First-principles data

Q: What does DFT-r2SCAN give for triclinic Sn3Si4C3 (No. 1)?
A: The lattice constant a is 3.284 Å, the lattice constant b is 5.078 Å and the lattice constant c is 10.29 Å.

Q: What does DFT (LDA) give for the (11-20) surface of NaCd4As3 (R-3m) (4.4 Å film)?
A: The ionization potential is 4.62 eV.

Q: What does r2SCAN+rVV10 give for the (110) surface of SrTcO3 (C2/m) (10.4 Å film)?
A: The calculated smallest direct gap is 0.944 eV.

Task: estimate the DFT-PBEsol result for Sn substituting for In (site 2 of 3) in In3GaAl2As6 (Cm) (1 in 9).
Answer: substitution energy 0.91 eV